DFT results

Calculations on an O atom (bonded to 1 In and 2 Ga; 2.80 Å from the defect) at interstitial H (charge -1; as a hydroxyl; nearest metals Ga at 2.4 Å, In at 2.6 Å, In at 2.6 Å, In at 2.6 Å and In at 2.9 Å) in amorphous multicomponent oxide with In, Ga and Zn cations in a mole ratio of 2:2:1 with HSE06 on r2SCAN geometries (remark: such values missed their lab check; a learned potential made the glass; it may ionize in a larger cell; metals trap two of the electrons, and in HSE06 such forms are almost never as stable as charge +1) yield an electric quadrupole coupling constant C_Q of the O-17 nucleus of 4.98 MHz.

Calculations on an O atom (bonded to 2 In and 1 Ga; 3.67 Å from the defect) at interstitial H (charge -1; as a hydroxyl; nearest metals Ga at 2.4 Å, Zn at 2.5 Å, Zn at 2.5 Å, In at 2.6 Å and Ga at 2.8 Å) in amorphous multicomponent oxide with In, Ga and Zn cations in a mole ratio of 1:2:1 with r2SCAN (remark: such values missed their lab check; a learned potential made the glass; metals trap two of the electrons, and in HSE06 such forms are almost never as stable as charge +1) yield an electric quadrupole coupling constant C_Q of the O-17 nucleus of 5.41 MHz and an electric field gradient asymmetry parameter of 0.26.

With LAK + Landauer transport, we obtain for interstitial fluorine in the asymmetric Σ75 52.2° grain boundary (3 -4 0)/(2 -11 10) of body-centred cubic molybdenum (stability rank 1 (of 129 sites, from the most stable down) by ML interatomic potential, 0.67 solute atoms per nm² of area) (remark: the same calculation in r2SCAN missed its lab check on pure metals' clean boundaries) an added area-specific resistance vs. the undoped boundary of 0.019 fΩ m², an areal resistance of 1.02 fΩ m², an electron reflection coefficient R (mean), (3 -4 0) side incidence of 54.0 %, an electron reflection coefficient R (mean), (2 -11 10) side incidence of 53.3 % and an area-normalised Landauer conductance, G/A of 0.5268 ×10¹⁵ S/m².

Calculations on a (001)-stacked superlattice of perovskite-structured SrTiO3 and BaZrO3 (monoclinic Pc, 3:1 cation planes per period, zero-stress geometry) with r2SCAN+rVV10 (remark: not checked against measurements) yield an average Sr–ligand bond length of 2.753 Å, a shortest nearest-neighbour bond length at Sr sites of 2.574 Å, a Sr-site ECoN of 11.1, a largest deviation of Sr from its ideal lattice site of 0.22 Å, an average Ba–ligand bond length of 2.812 Å and a shortest nearest-neighbour bond length at Ba sites of 2.681 Å.

With r2SCAN on HSE06 geometries, we obtain for Zr at the Al position in α-Al2O3 (charge 0, spin 1/2, about C1 symmetry, nucleus: Al with 6 O at 1.84 to 1.97 Å, 3.57 Å from the atom with the most spin) (remark: the isotropic part lacks core polarization) an a_iso(²⁷Al) of 4.43 MHz and an axial part b of the aluminum-27 hyperfine interaction (A∥ = A_iso + 2b) of 0.56 MHz.

With r2SCAN-D4//ωB97X-D3(BJ), we obtain for the gas-phase dissociative ionization e⁻ + CF3CH2 → CH2=CF2 + F⁺ + 2 e⁻ (parent molecule: 2,2,2-trifluoroethyl radical) (remark: not checked against measurements) a 0 K thermochemical threshold energy of 20.38 eV.

With HSE06 on r2SCAN+rVV10 geometries, we obtain for a free-standing (111) film of 3 cation layers cut from polar orthorhombic (Pca21) ZrO2 (polar axis c, bare) (remark: not checked against measurements) a bulk energy of the parent phase with respect to monoclinic P21/c bulk of 62.7 meV per cation and a vacuum level (VL) offset of the +P face with respect to the −P face of -0.85 eV.

With RPBE//r2SCAN+rVV10, we obtain for the reaction BuPO3H2 → O2P(OH)Bu* + H* (by O-H scission; BuPO3H2 = butylphosphonic acid) on bare Co(0001) slab (surface cell area 1.47 nm²) (remark: not checked against measurements) an annealed-surface reaction energy, separated reactants to adsorbed products of -0.41 eV.

Calculations on the reaction Ni* + 2 Cl* + 2 PF3(g) → Ni vacancy + NiCl2(PF3)2(g) at a top Ni atom (originally bonded to 5 Cl) on (10-14) surface of NiCl2 (1.44 nm² supercell) with ωB97M-V//r2SCAN+rVV10 (remark: not checked against measurements) yield an overall reaction energy per atom removed of 2.25 eV.

Calculations on an O atom (bonded to 2 In and 2 Zn; 2.70 Å from the defect) at interstitial H (charge -1; as a hydroxyl; nearest metals Ga at 2.4 Å, Zn at 2.4 Å, Zn at 2.6 Å, Zn at 2.7 Å and Zn at 2.9 Å) in amorphous multicomponent oxide with In, Ga and Zn cations in a mole ratio of 2:1:2 with LAK on r2SCAN geometries (remark: such values missed their lab check; a learned potential made the glass; metals trap two of the electrons, and in HSE06 such forms are almost never as stable as charge +1; includes a lasting rearrangement of the glass) yield an electric quadrupole coupling constant C_Q of the O-17 nucleus of 1.79 MHz.

Calculations on the Σ11 (441)/(-2-25)[1-10] asymmetric tilt grain boundary in rock-salt MgO with r2SCAN yield a shortest distance between two magnesium atoms of 2.47 Å, a minimum Mg–O interatomic distance of 1.88 Å and a shortest distance between two oxygen atoms of 2.68 Å.

Calculations on the YClI + Cl⁺ + 2e⁻ channel in the electron ionization of gas-phase YCl2I with B2GP-PLYP-D3(BJ)//ωB97X-D3(BJ) (remark: not checked against measurements) yield a 0 K thermochemical threshold energy of 18.10 eV.